formula  space group  functional  elastic constant C11 [GPa]  elastic constant C12 [GPa]  elastic constant C13 [GPa]  elastic constant C22 [GPa]  elastic constant C23 [GPa]  elastic constant C33 [GPa]
C14H18Ag2Br4N2  P2_1/c  r2SCAN+rVV10  13.2  13.2  11.1  20.3  12.5  18.3